r2SCAN+rVV10 gives a neutral interstitial B atom (B_{i}) in WPt6Ni (space group #123) (32-atom supercell, elemental reference states) a formation energy of 0.13 eV.

HSE06 predicts that a neutral vacant O site (Va_{O}) (next to 2 Bi and 2 Sc) in LaSc2BiO6 (space group #25) (30-atom supercell, elemental reference states) has a formation energy of 4.01 eV.

LDA gives neutral antisite Zr on the vanadium sublattice (Zr_{V}) in Zr2VAl3 (space group #166) (24-atom supercell, elemental reference states) a formation energy of 0.31 eV.

MACE-MPA-0+D3(BJ) (machine-learned potential) gives a neutral Mg vacancy in Mg2Pb3S4Se (space group C2/m) (30-atom cell, from the pure elements) a formation energy of 3.66 eV.

r2SCAN+D3(BJ) gives a neutral vacant Ga site (Va_{Ga}) (next to 3 N) in Ga3Al5N4P4 (space group #6) (32-atom supercell, elemental reference states) (remark: doubtful: it includes the strain energy of another functional's geometry) a formation energy of 4.19 eV.

r2SCAN+D3(BJ) predicts that a neutral vacant Be site (Va_{Be}) in K4BeAs2 (space group #166) (49-atom supercell, elemental reference states) (remark: doubtful: it includes the strain energy of another functional's geometry) has a formation energy of 1.40 eV.

MACE-MPA-0 (machine-learned potential) gives neutral antisite Sc on the Pt sublattice (Sc_{Pt}) in Sc3Pt2Au (space group #123) (24-atom supercell, elemental reference states) a formation energy of 2.65 eV.

r2SCAN predicts that a neutral O vacancy (site 5 of 8) in HfTi3O8 (space group Cm) (36-atom cell, from the pure elements) (remark: doubtful) has a formation energy of 6.20 eV.

HSE06 gives neutral antisite Ca on the Pd sublattice (Ca_{Pd}) (site 2 of 2) in CaYPd6 (space group #187) (24-atom supercell, elemental reference states) (remark: doubtful: it includes the strain energy of another functional's geometry) a formation energy of 0.19 eV.

PBEsol predicts that a neutral vacant Zr site (Va_{Zr}) (7-fold site) in Zr5Si4 (space group #193) (36-atom supercell, Si-rich conditions) has a formation energy of 2.37 eV.

r2SCAN+D4 predicts that a neutral vacant Cu site (Va_{Cu}) in CaCu6O8 (space group #225) (30-atom supercell, elemental reference states) has a formation energy of 2.87 eV.

MACE-MPA-0 (machine-learned potential) gives a neutral vacant In site (Va_{In}) in HgIn2S4 (space group #141) (28-atom supercell, elemental reference states) a formation energy of 4.60 eV.

PBEsol predicts that a neutral vacant Cs site (Va_{Cs}) in CsMnCl3 (space group #221) (40-atom supercell, elemental reference states) has a formation energy of 4.44 eV.

PBEsol gives a neutral Pd vacancy in ScPd (space group Pm-3m) (32-atom cell, Sc-rich) a formation energy of 0.37 eV.

LDA gives a neutral vacant Ag site (Va_{Ag}) in Ag3O (space group #162) (24-atom supercell, O-rich conditions) (remark: doubtful: it includes the strain energy of another functional's geometry) a formation energy of 1.33 eV.

HSE06 gives a neutral interstitial H atom (H_{i}) in BaPd2Al5 (space group #71) (32-atom supercell, elemental reference states) (remark: doubtful: it includes the strain energy of another functional's geometry) a formation energy of -0.32 eV.

HSE06 predicts that a neutral vacant Ba site (Va_{Ba}) in Ba2LaRuO6 (space group #148) (30-atom supercell, elemental reference states) (remark: not the ground state; doubtful: it includes the strain energy of another functional's geometry) has a formation energy of 8.70 eV.

MS1 predicts that a neutral vacant Pt site (Va_{Pt}) (5-fold site) in Sr3Pt4Ga7 (space group #2) (28-atom supercell, elemental reference states) (remark: doubtful: it includes the strain energy of another functional's geometry) has a formation energy of 2.21 eV.

PET-OMAD-S (machine-learned potential) gives a neutral vacant Ru site (Va_{Ru}) (site 2 of 2) in Sc5Ru4Ga (space group #123) (40-atom supercell, elemental reference states) a formation energy of 1.23 eV.

r2SCAN+rVV10+SOC gives a neutral Sc vacancy in K2Sc2Bi2Se (space group I4/mmm) (35-atom cell, from the pure elements) (remark: doubtful: the cell, or its vacuum, may be too small for this result) a formation energy of 2.19 eV.

WC predicts that a neutral vacant Cs site (Va_{Cs}) (8-fold site) in Cs4SrSn3Se9 (space group #146) (34-atom supercell, elemental reference states) (remark: doubtful: it includes the strain energy of another functional's geometry) has a formation energy of 3.90 eV.

SevenNet-l3i5+D3(BJ) (machine-learned potential) gives neutral antisite Mg on the Zn sublattice (Mg_{Zn}) (site 1 of 2) in MgSn3Zn2O6 (space group #8) (24-atom supercell, elemental reference states) a formation energy of -2.39 eV.

r2SCAN+SOC predicts that a neutral vacant Ga site (Va_{Ga}) (next to 4 P) in Ga4NP2Sb (space group #25) (32-atom supercell, elemental reference states) (remark: doubtful: it includes the strain energy of another functional's geometry) has a formation energy of 3.10 eV.

SCAN predicts that a neutral vacant Sb site (Va_{Sb}) in In4As3Sb (space group #115) (32-atom supercell, elemental reference states) (remark: doubtful: it includes the strain energy of another functional's geometry) has a formation energy of 2.29 eV.

PBEsol predicts that neutral antisite Pb on the Zn sublattice (Pb_{Zn}) in Rb4Zn2PbSn (space group #38) (32-atom supercell, elemental reference states) has a formation energy of 0.36 eV.

PBEsol predicts that a neutral interstitial H atom (H_{i}) in Zn3STe2 (space group #186) (36-atom supercell, elemental reference states) has a formation energy of 1.34 eV.

PBEsol predicts that a neutral interstitial O atom (O_{i}) in Hf10In3Sb3 (space group #189) (32-atom supercell, elemental reference states) has a formation energy of -5.13 eV.

r2SCAN gives a neutral vacant Te site (Va_{Te}) (site 5 of 5) in Sn2Ge4SeTe5 (space group #6) (48-atom supercell, elemental reference states) (remark: doubtful) a formation energy of 1.50 eV.

HSE06 predicts that neutral antisite Si on the Se sublattice (Si_{Se}) (site 2 of 2) in Sc4SiSe3 (space group #139) (32-atom supercell, elemental reference states) (remark: doubtful: it includes the strain energy of another functional's geometry) has a formation energy of 1.69 eV.

r2SCAN+rVV10 gives a neutral interstitial C atom (C_{i}) in HfMn4Ga (space group #216) (24-atom supercell, elemental reference states) (remark: doubtful) a formation energy of -0.33 eV.

r2SCAN predicts that a neutral vacant Sb site (Va_{Sb}) (site 3 of 3) in InAl3PSb3 (space group #25) (32-atom supercell, elemental reference states) has a formation energy of 3.81 eV.

r2SCAN predicts that a neutral H interstitial in CsNaC2 (space group Pbcm) (32-atom cell, from the pure elements) has a formation energy of 1.62 eV.